Computed values

With DFT (r2SCAN), we obtain for Ag4AuF (P4/mmm) an average imaginary part of the interband relative permittivity (800–2500 nm) of 8.1.
With DFT (r2SCAN), we obtain for Sr2CaPd2Pt7 (R-3m) an average imaginary part of the interband relative permittivity (800–2500 nm) of 44.